Computed values

tetragonal PtIrGe4 (space group #141); PET-OMAD-S (machine-learned potential); c44: 18.28 GPa; Poisson's ratio νH in the Hill approximation: 0.430; vL (polycrystal): 3.785 km s⁻¹; speed of sound (shear waves, polycrystal): 1.325 km s⁻¹; Debye temperature from elastic constants: 172.9 K